Computed values

At the GGA-PBEsol level, orthorhombic YbOCl in Pmmn shows a PBEsol gap of the bands other than f, at the valence in the Hubbard-I limit of 5.1 eV.